First-principles data

## ZrS (P63/mmc)
GGA-PBEsol results
formation energy per atom: -1.74 eV/atom

## ZrTa3Al2 (Fmm2)
r²SCAN results
formation energy per atom: -0.23 eV/atom

## Au$_2$BaSi$_2$Sr (P$\bar{6}$m2), 3:3 superlattice
MS-PBEl results
remark: doubtful: it includes the strain energy of another functional's geometry
formation energy per atom: -0.61 eV/atom

## CaGa$_8$La$_2$Mg (P$\bar{4}$m2), 2:2 superlattice
r²SCAN results
formation energy per atom: -0.42 eV/atom

## HfCoB3 (Cmcm)
r²SCAN results
formation energy per atom: -0.67 eV/atom

## InBiTe2 (R-3m)
LDA results
formation energy per atom: -0.23 eV/atom

## S$_2$SeSnTeZr (Pc), 2:2 superlattice
rVV10 results
remark: doubtful: it includes the strain energy of another functional's geometry
formation energy per atom: -0.78 eV/atom

## Sn2Cd2SeSTe2 (Pm)
r²SCAN+rVV10 results
formation energy per atom: -0.43 eV/atom

## CaP$_2$Rb$_2$Sr (P$\bar{4}$m2)
SCAN results
formation energy per atom: -0.90 eV/atom

## Ag$_4$Pb$_2$S$_3$Se$_3$ (Cm), 1:1 superlattice
AM05 results
remark: doubtful: it includes the strain energy of another functional's geometry
formation energy per atom: -0.06 eV/atom

## rhombohedral Li4ReWS6 (R-3, No. 148), superlattice with 1/1 periodicity
r²SCAN results
formation energy per atom: -0.91 eV/atom

## Al$_2$Cu$_4$NbTi (P4/mmm), 1:1 superlattice
WC results
remark: doubtful: it includes the strain energy of another functional's geometry
formation energy per atom: -0.16 eV/atom

## AgBiSe$_3$Sr (P2$_1$/m)
HSE results
formation energy per atom: -0.94 eV/atom

## CoInSn (P4/mbm), 1:1 superlattice
LDA results
remark: doubtful: it includes the strain energy of another functional's geometry
formation energy per atom: -0.12 eV/atom

## AlAuZn (P4/mmm), 4:4 superlattice
r²SCAN results
formation energy per atom: -0.32 eV/atom

## AlMg$_2$Y$_3$ (P$\bar{3}$m1)
WC results
remark: doubtful: it includes the strain energy of another functional's geometry
formation energy per atom: -0.23 eV/atom